DFT results

compound & system & method & remark & result \\
\hline
non-crystalline In–Ga–Zn oxide with [In]:[Ga]:[Zn] = 2:3:1 & O atom (bonded to 2 In and 1 Ga at 1.88 to 2.14 Å), defect-free, quenched sample 5 & r²SCAN & such values missed their lab check; a learned potential made the glass & C_Q (e²qQ/h) of ¹⁷O 5.26 MHz; electric field gradient asymmetry parameter 0.56 \\
amorphous In-Ga oxide (In:Ga = 1:5) & O atom (bonded to 3 Ga; 2.35 Å from the defect) at interstitial H (charge -1; as a hydroxyl; nearest metals Ga at 2.6 Å, Ga at 2.7 Å, Ga at 2.8 Å, Ga at 2.9 Å and Ga at 3.0 Å) & LAK on r2SCAN geometries & such values missed their lab check; a learned potential made the glass; metals trap two of the electrons, and in HSE06 such forms are almost never as stable as charge +1; includes a lasting rearrangement of the glass & C_Q (e²qQ/h) of ¹⁷O 3.59 MHz \\
a-Ga-Zn-O (cation ratio Ga:Zn = 5:1) & O atom (bonded to 2 Ga and 1 Zn; 3.76 Å from the defect) at an O vacancy holding two H (charge +2; as one H on metal and a hydroxyl; the missing O was bonded to 3 Ga; nearest metals Ga at 1.8 Å, Ga at 2.0 Å, Ga at 2.2 Å, Ga at 3.1 Å and Zn at 3.6 Å) & LAK on r2SCAN geometries & such values missed their lab check; a learned potential made the glass; the sign means little, as η is near 1 & C_Q (e²qQ/h) of ¹⁷O -5.07 MHz \\
a-Ga-Zn-O (cation ratio Ga:Zn = 2:1) & O atom (bonded to 2 Ga and 1 Zn; 3.91 Å from the defect) at interstitial H (charge +1; as a hydroxyl; nearest metals Zn at 2.3 Å, Ga at 2.4 Å, Zn at 2.8 Å, Ga at 3.0 Å and Ga at 3.1 Å) & HSE06 on r2SCAN geometries & such values missed their lab check; a learned potential made the glass & C_Q (e²qQ/h) of ¹⁷O 5.33 MHz \\